- (100) face of β-ZrF<sub>4</sub>, ligand transfer F* + Sn(acac)2 → acac* + SnF(acac), which hands acac to a top Zr atom (originally bonded to 6 F), 1.54 nm² cell: r2SCAN+rVV10 Bader charge of the reacting Zr atom at the transition state 2.87 e, Bader charge of the reacting F atom at the transition state -0.72 e, Bader charge of the reacting Sn atom at the transition state 1.52 e
- clean (0001) facet of Co, reaction Zr(NMe2)4 → Zr(NMe2)3* + NMe2* (Zr(NMe2)4 = tetrakis(dimethylamido)zirconium), 0.84 nm² cell: r2SCAN+rVV10 (remark: crowded by its periodic images) Bader charge of the reacting Zr atom at the transition state 2.19 e, Bader charge of the reacting N atom at the transition state -1.15 e